First-principles data

| Crystal | Symmetry | Method | Result | experimental value |
|---|---|---|---|---|
| NpPa3Cs4S12 | No. 229 | r²SCAN+rVV10 | electron band mass 6.50 m_0 | - |
| silica | No. 20 | r2SCAN | shear modulus G 27.8 GPa; Young's modulus E 57.4 GPa; lateral contraction ratio ν 0.03; calculated density 2.24 g cm⁻³; bulk modulus under hydrostatic loading 18.6 GPa; universal anisotropic index 1.2 | density 2.26 g/cm³ (α-tridymite, natural mineral); SiO2 (amorphous): Poisson's ratio 0.17 (glass), bulk modulus 36.5 GPa (isothermal); SiO2 (amorphous, fused quartz): shear modulus 31 GPa (293 K); SiO2 (amorphous, fused silica): Young's modulus 72 GPa (298 K) |
| Nb3TeBr4Cl3 | No. 156 | r²SCAN+rVV10 | C11 92.3 GPa; C12 25.2 GPa; C13 3.2 GPa; C33 26.2 GPa; C44 4.7 GPa; C14 -0.1 GPa | - |
| PSe3Cl | No. 4 | r²SCAN+rVV10 | mean P Bader volume 13.9 Å^3; mean Se Bader volume 34.3 Å^3; mean Cl Bader volume 29.3 Å^3 | - |